Computed values

formula & symmetry & system & method & remark & result \\
\hline
amorphous In2O3 & - & In atom (bonded to 6 O at 2.06 to 2.38 Å), defect-free, quenched sample 3 & LAK on r2SCAN geometries & such values missed their lab check, which had only other elements; a learned potential made the glass & C_Q(¹¹⁵In) 272 MHz \\
non-crystalline SiO₂ of normal mass density from a bond-switching simulation & - & one Ne atom, at one cell's lowest site, centred 3.09 Å from the nearest atom of the undisturbed glass, closest contact Ne to O 3.09 Å & r2SCAN on r2SCAN+rVV10 geometries & not checked against measurements; the glass is a bond-switching model & binding energy of the dissolved species in the host (free gas as zero, negative if bound) -0.07 eV \\
InGaZnO₄ in a low-density amorphous state at 4.75 g/cm³ & - & Ga atom (neighbours O at 1.80, 1.83, 1.89 and 1.91 Å; nearest metal Zn at 3.04 Å; 2.96 Å from the defect) at interstitial H (charge 0; as H on metal; nearest metals In at 1.8 Å, Ga at 3.0 Å, Ga at 3.6 Å, Zn at 3.6 Å and Zn at 4.3 Å) & HSE06 on r2SCAN geometries & a learned potential made the glass; the structure isn't a minimum in HSE06; this form is never the stable one in HSE06 & spin-up minus spin-down s-electron count in the atomic PAW sphere -0.002 electrons; p-projected spin density integrated over the atomic PAW sphere -0.002 electrons; d component of the site-projected spin magnetisation (PAW sphere) 0.000 electrons \\
zincblende GeSi & - & Ba on the Ge site (BaGe) & r2SCAN with HSE06 band edges & a further charge may be stable; a charge may not be stable & lower limit of the stable charge states -2 e \\
O vacancy occupied by a single H atom in amorphous In-Ga-Zn-O (In:Ga:Zn = 4:2:3) & - & charge -1, with H bonded to Ga at 1.68 Å, In at 1.94 Å, and 2.56 Å from the nearest O & r²SCAN & a learned potential made the glass; this method's wavenumbers just missed their lab check & maximum harmonic vibrational wavenumber of H 1588 cm⁻¹; Bader charge of H -0.47 e \\
gas-phase dissociative electron attachment e⁻ + SiMeBr3 → SiMeBr2⁻ + Br & - & - & CCSD(T)//ωB97X-D3(BJ) & not checked against measurements & 0 K thermochemical threshold energy 1.50 eV \\
W (110), bare & - & reaction Si(nBu)(OH)3 → C4H11O3Si* + H* (by O-H scission; Si(nBu)(OH)3 = butyltrihydroxysilane), 1.13 nm² cell & r2SCAN+rVV10 & this method missed its lab check on barriers & ETS − E(separated reactants) -1.57 eV \\
Al (aluminium) & Fm3̄m & surface step with line direction [010] on the (100) plane, unreconstructed, one layer high & RPBE on rescaled PBEsol geometries & not checked against measurements; not converged with the slab's thickness or the k-mesh; not resolved from the numerical error & step interaction parameter A (E_int/L = A/w² for step length L and terrace width w) -127 meV Å \\
Cu & Fm-3m & Si-H pair (Si on Cu's site and interstitial H), 108-site supercell, 2.19 Å apart, sharing 4 host neighbours, H beside 5 Cu & r²SCAN & - & excess relaxation volume of the pair over the two separated defects combined 0.5 Å³; maximum displacement d_max of the host atoms 0.11 Å; Bader charge on Si 0.15 e; closest Si-Cu contact 2.45 Å; displacement of Si from the ideal lattice site 0.15 Å; Bader charge on H -0.28 e \\
gas-phase reaction Sc(nPr)3 → Sc(nPr)2 + nPr & - & - & ωB97M(2)//PBE0-D3(BJ) & not checked against measurements & BDE at 298 K 292.4 kJ/mol \\
α-aluminum(III) oxide & R3̄c & N-C pair (NO–CAl), charge 0, atom: O with 1 C at 1.36 Å and 2 Al at 1.97 to 2.21 Å, 1.4 Å from the defect & PBEsol ΔSCF on r2SCAN geometries & such values missed their lab check & O 1s core-electron binding energy shift (ΔCEBE) relative to the pristine lattice 1.63 eV \\
the reaction Rh(acac)(cod)* → Rh(cod)* + acac* on Rh(111) precovered with 1.3 acac per nm² & - & 1.57 nm² cell, acac: acetylacetonate, cod: 1,5-cyclooctadiene & RPBE//rev-vdW-DF2 & - & energy of the activated complex relative to the reactant in the gas phase 1.49 eV \\
gaseous ZnEt(OSiH3) & - & name: ethyl(siloxo)zinc & ωB97M-V//ωB97X-D3(BJ) & - & C 2p character of the orbital vacated on vertical ionization 47 %; O 2p character of the orbital vacated on vertical ionization 20 %; H 1s character of the orbital vacated on vertical ionization 18 %; Zn 4s character of the orbital vacated on vertical ionization 8 %; RMS radius of the vertically ionized orbital 2.5 Å \\
Ru(0001) with a quarter monolayer of atomic oxygen adsorbed at hcp hollows in a (2×2) arrangement & - & surface Ru atom (bonded to H, O and 9 Ru; 1.1 Å below the adsorbate-free surface's top heavy atom) beside the adsorbed product of the step Pt(MeCp)Me3 → C9H15Pt* + H* (Pt(MeCp)Me3 dissociates at a C-H bond of the ring's methyl), coverage 0.99 per nm² & r2SCAN on r2SCAN+rVV10 geometries & the product may have lower forms & ground-state QTAIM charge of Ru 0.27 e; Bader charge on Ru in the core-hole state, including the charge of the hole -0.05 e \\
amorphous In-Ga-Zn oxide (In:Ga:Zn = 1:1:4) & - & Zn atom (bonded to 4 O; 2.42 Å from the defect) at interstitial H (charge +1; as a hydroxyl; nearest metals Zn at 2.3 Å, Zn at 2.4 Å, Zn at 2.5 Å, Zn at 2.6 Å and In at 2.7 Å) & r²SCAN & such values missed their lab check; a learned potential made the glass & zinc-67 quadrupolar coupling C_Q 11.6 MHz; EFG asymmetry parameter η 0.30 \\
one Y atom on free-standing graphene with a single C vacancy whose 3 rim atoms are replaced by N & - & where it lands & r2SCAN+rVV10 & this method missed its lab check & out-of-plane distance from the center plane of the sheet 1.67 Å \\
a free-standing (111) film of 5 cation layers cut from polar orthorhombic (Pca21) HfO2 & - & polar axis c, at -3% biaxial strain, bare, faces named by its polarization as cut & r2SCAN+rVV10 & this method missed its lab check; the film left that phase as it relaxed, and what it became depends on the search & interlayer relaxation between cation layers 1 and 2 relative to the bulk (numbered from the positive polar surface) -1.3 %; interlayer relaxation between cation layers 2 and 3 relative to the bulk (numbered from the positive polar surface) 0.9 %; interlayer relaxation between cation layers 3 and 4 relative to the bulk (numbered from the positive polar surface) 0.9 %; interlayer relaxation between cation layers 4 and 5 relative to the bulk (numbered from the positive polar surface) -1.3 % \\
cleavage of CH₂CH* into CH₂* and CH* on PtSi(011) terminated by Si (axis convention b < a < c) & - & - & harmonic transition-state theory on rev-vdW-DF2 & this method missed its lab check on barriers; the surface itself rearranges & lg(k_rev/s⁻¹) at 300 °C, site-normalised, unit coverages 6.4 \\
C in-diffusion at Al/Ni-terminated NiAl(110) & - & 1.4 C atoms/nm², from its most stable site up to 2.15 Å deep to that 2.15 to 4.3 Å deep & rev-vdW-DF2 + harmonic transition-state theory & not checked against measurements; a whole plane shifted sideways, so it may depend on the slab's size & base-10 logarithm of the rate constant in s⁻¹ at 200 °C 3.3; base-10 logarithm of the rate constant in s⁻¹ at 300 °C 5.0; base-10 logarithm of the rate constant in s⁻¹ at 400 °C 6.2 \\
Ge-doped rutile TiO₂ (1 Ge replacing Ti in 8 formula units) & - & (001) film at -2% biaxial strain, space group C2/m, the ideal rutile cell's axes a ≤ b & DFT-LDA & the same calculation in r2SCAN+rVV10 missed its lab check; r2SCAN+rVV10 missed a lab check of how strain shifts anatase's soft mode; undoped rutile TiO2 comes out much too soft & frequency of the a-polarised soft phonon 42 cm⁻¹; b-axis soft-mode frequency 42 cm⁻¹; soft-mode frequency ωs in the c direction 113 cm⁻¹; ratio of the soft-mode dielectric strength to the ionic permittivity along a 0.22; fraction of the b-axis ionic permittivity due to the soft mode 0.22; fraction of the c-axis ionic permittivity due to the soft mode 0.29 \\
loss of Br⁻ from SbO₂Br on gas-phase electron attachment to leave neutral SbO₂ & - & - & ωB97M-V//ωB97X-D3(BJ) & not checked against measurements & 0 K thermochemical threshold energy -1.40 eV \\
AlH(N(CH₃)₂)* → Al(N(CH₃)₂)* + H* on the Al/Co-terminated CoAl(110) surface & - & - & optB88-vdW//rev-vdW-DF2 & this method puts whole depositions too far uphill & reaction energy at infinite separation of the adsorbed species -0.11 eV \\
RuO4 adsorbed on Mo(110), with half a layer of O in threefold hollows (2×1) & - & coverage 0.89 per nm², intact & r2SCAN+rVV10 & partly dissociated, with a bond stretched by over 18%; at best metastable, as a reacted form is lower in r2SCAN+rVV10; a bond of the surface opens & E_def(surface) 0.86 eV; adsorbate distortion energy 7.94 eV; ΔE_int of the deformed adsorbate and slab -15.48 eV; E_ads,nl (nonlocal dispersion part of the adsorption energy) -0.58 eV; ΔZPE of adsorption -0.01 eV; largest harmonic wavenumber of the adsorbed species 1010 cm⁻¹ \\
gas-phase silylation Rh(CH2CHCHCH2)Cp + SiH4 → Rh(CH2CHCHCH2)(SiH3) + CpH & - & - & PBE0-D3(BJ)//ωB97X-D3(BJ) & not checked against measurements & ΔH_rxn at 298 K 181.4 kJ/mol \\
gaseous TiCl2Br2 & - & name: dibromodichlorotitanium & B2GP-PLYP-D3(BJ)//ωB97X-D3(BJ) & - & ionization energy without geometry relaxation 10.79 eV \\
[Ca(HPO₄)(H₂O)₇] dissolved in water & - & dodecahedral, singlet, ligand bound by 1 phosphoryl O, protonated at phosphoryl O; ligand, in any protonation state: phosphate & B3LYP-D4/C-PCM with no outer waters & - & distance from the most positive H to its bonded O atom 0.969 Å; zero point energy EZP 513.9 kJ/mol; ligancy of Ca 8 \\
monoclinic (P21/c) HfO2 with Y on 6.25% of the cation sites, Si on 3.12% of the cation sites and compensating vacancies on 1.56% of the O sites & - & stress-free, one quasi-random Hf29Y2SiO63 cell & r2SCAN+rVV10 & - & density (ρ) 9.565 g cm⁻³; effective polar phonon wavenumber 341 cm⁻¹ \\
anatase TiO2 with 1 Mg for Ti and 1 interstitial Mg in 16 formula units & - & lowest arrangement found, stress-free, space group Pmm2, the ideal anatase cell's axes a ≤ b, single domain at 0 K and fixed strain & GGA-PBEsol & the same calculation in r2SCAN+rVV10 missed its lab check; the cell is polar, so this may be a frozen ferroelectric's response & isotropic average of the static dielectric tensor 89.6; static k-value in the a direction 155; static dielectric constant along b 87.6; c-axis static dielectric constant 25.8 \\
bare GaP(110) & - & reaction Mg(C5H5)2(g) → MgC5H5* + C5H5* (dissociative adsorption; MgC5H5 goes to the P atom and C5H5 to the Ga atom) at two bonded surface atoms (bare Ga and bare P), 1.25 nm² cell & rev-vdW-DF2//r2SCAN+rVV10 & r2SCAN+rVV10 missed its lab check on barriers; the saddle covers only part of the step & activation energy from the adsorbed state 1.11 eV; saddle-point energy relative to the separated reactants 0.05 eV; barrier for the reverse reaction 0.61 eV; overall energy barrier (largest rise from any state to a later one) 1.11 eV \\
the gas-phase dissociative ionization e⁻ + Ir(MeCp)(CO)2 → Ir(MeCp)(CO)⁺ + CO + 2 e⁻ & - & - & r2SCAN-D4//ωB97X-D3(BJ) & not checked against measurements & 0 K thermochemical threshold energy 9.96 eV \\
Si(100)-2×1 saturated with one NH₂ and one H per dimer (NH₂ groups aligned on one side of the row) & - & band of the symmetric N-H stretch of weakly hydrogen-bonded NH2 bonded to Si (one mode per cell) at the reacting site after the step N-H* + MoO2Cl2 → N-MoO2Cl* + HCl, 1.2 nm² cell & GGA-PBEsol & not checked against measurements; the product may have lower forms; rough, from few k-points & infrared intensity per cell, sum of the two in-plane polarizations 270 km/mol \\
phosphosilicate glass (PSG) with P:Si = 1:8 (Si₃₂P₄O₇₄ model) & - & reaction Si-O + H2 → Si-H + H-O of one molecule with one Si-O bond, at one 1.63 Å bond picked as typical, with the attacked Si bonded to 4 O, and the leaving O to 2 Si at an angle of 130° to the bond & rev-vdW-DF2 on r2SCAN+rVV10 geometries & barely checked against measurements; the glass is a bond-switching model; probably about 0.2 eV too low, to judge by coupled cluster on molecules & reaction barrier measured from the free molecule and the empty glass 2.56 eV; barrier to reaction from the molecule's energetically most favourable state beside the bond 2.69 eV \\